Calculated properties

reconstructed hydroxylated tetragonal SrTiO3(001) with SrO termination, μ2-OH bridging two Sr plus lattice OH, after substitution of 3.3 OH/nm² by F (1.21 nm^2 surface supercell) was studied in r2SCAN+rVV10 (remark: from a provisional projection), where its mean F-Sr ICOHP (added F bonded to 2 Sr) equals -0.97 eV and its mean F-Sr bond order ICOBI (added F bonded to 2 Sr) equals 0.11.